First-principles data

Task: estimate the r2SCAN+rVV10 result for LuRuGe [Pnma].
Answer: net magnetic moment 0.0 μB per atom

Q: What does r2SCAN meta-GGA give for LaRhIn [P-62m]?
A: The net magnetic moment is 0.0 μB per atom.